compound, case, theory, remark, "equilibrium defect charge at E_F − E_V = 0, referenced to the 4H-SiC valence band [e]", defect charge state with the Fermi level at the conduction band edge of 4H-SiC [e]
O on C's site with added H near the interface of nitrided SiO2 on the polar faces of 4H-SiC, "3.3 Å into the 4H-SiC from interface 1, the Si face, (0001), of 4H-SiC against nitrided SiO2", HSE06, one site in one model; shallow levels aren't counted, 3, -1